DFT results

| Compound | System | Method | Remark | Result |
|---|---|---|---|---|
| amorphous SiO2 with 4.1 OH per nm² | inhibitor layer of isopropanol (bound by iPrOH → C3H7O* + H*, opening a bond of the surface), 1.45 nm² cell | rev-vdW-DF2//r2SCAN+rVV10 | r2SCAN+rVV10 missed its lab check on layers' densities and losses; one more molecule would fit; one patch of a glass that a learned potential made; sensitive to the site; the slab has a lower form; this layer may not form | saturation coverage (until sites run out or further molecules gain over 0.7 eV less than the first) 1.4 molecules per nm² |
| amorphous Al₂O₃ surface with an OH density of 7.2 nm⁻² | inhibitor layer of CF3COOH (bound by CF3COOH + OH* → C2O2F3* + H2O), surface cell area 1.11 nm² | r2SCAN+rVV10 | this method missed its lab check on layers' densities and losses; one patch of a glass that a learned potential made; the slab has a lower form | saturation coverage (until sites run out or further molecules gain over 0.9 eV less than the first) 3.6 molecules per nm² |
| amorphous HfO2 with 6.7 OH per nm² | inhibitor layer of butanethiol (bound by BuSH + OH* → C4H9S* + H2O), 1.19 nm² cell | optB88-vdW//r2SCAN+rVV10 | r2SCAN+rVV10 missed its lab check on layers' densities and losses; one patch of a glass that a learned potential made | saturation coverage (until sites run out or further molecules gain over 0.6 eV less than the first) 3.3 molecules per nm² |
| pristine W(110) | inhibitor layer of ethanol (bound by EtOH → C2H5O* + ½ H2), surface cell area 1.48 nm² | r2SCAN+rVV10 | this method missed its lab check on layers' densities and losses | saturation coverage (until sites run out or further molecules gain over 1.2 eV less than the first) 6.7 molecules per nm² |